Computed values

Crystal	Symmetry	Case	Method	Remark	A_iso(²⁵Mg) [MHz]	Axial component b of the ²⁵Mg hyperfine tensor (A∥ = A_iso + 2b) [MHz]
MgO	Fm-3m	S on O's site, charge +3, spin 1/2, about C1 symmetry, nucleus: Mg with 5 O at 1.91 to 2.17 Å and 1 S at 2.35 Å, 2.35 Å from the atom with the most spin	PBEsol on HSE06 geometries	this charge is never the stable one; the isotropic part lacks core polarization	1.22	-0.42